Q: What does HSE06-D3(BJ)//r²SCAN+rVV10 with a ωB97M-V cluster correction give for the etch step (*O)SiF3 + NH3(g) → *OH + SiF3(NH2)(g) (NH3 breaking the last Si-O back bond; once the site has reacted with 1 HF) on α-quartz SiO₂(0001) slab at a geminal hydroxyl coverage of 9.7 OH/nm² (lateral cell size: 1.44 nm²) (remark: r2SCAN+rVV10 missed its lab check on barriers; a higher saddle may lie on the way)?
A: The E(TS) − E(adsorbed reactants) is 1.40 eV, the transition-state energy relative to the separated reactants is 0.64 eV and the reverse barrier height (from an intermediate state) is 0.63 eV.

Q: What does RPBE//r²SCAN+rVV10 give for the etch step (*Si)(*SiH)2Si(OH) + H2O(g) → (*SiH)2Si(OH)2 + *SiH (H2O breaking the Si-Si back bond) on H-terminated Si(110) (one H per surface Si atom) (lateral cell size: 1.25 nm²) (remark: r2SCAN+rVV10 missed its lab check on barriers)?
A: The E(TS) − E(adsorbed reactants) is 1.63 eV, the transition-state energy relative to the separated reactants is 1.48 eV and the ΔE‡_rev is 1.64 eV.